Computed values

## ScCoAs (P21/m, no. 11)
DFT (r2SCAN) results
Drude plasma frequency: 1.57 eV
root-mean-square Fermi velocity: 1.75 ×10⁵ m/s
ρ_0λ product: 40.2 ×10⁻¹⁶ Ω m²
lowest Drude plasma frequency: 0.82 eV
highest plasma frequency ω_p in any direction: 2.23 eV
figure of merit ρλ along the optimal transport axis: 22.3 ×10⁻¹⁶ Ω m²

## Y8Ge3Se4S (R-3m, no. 166)
DFT (r2SCAN) results
Drude plasma frequency: 3.55 eV
root-mean-square Fermi velocity: 7.22 ×10⁵ m/s
ρ_0λ product: 28.2 ×10⁻¹⁶ Ω m²
lowest Drude plasma frequency: 3.49 eV
highest plasma frequency ω_p in any direction: 3.59 eV
figure of merit ρλ along the optimal transport axis: 27.8 ×10⁻¹⁶ Ω m²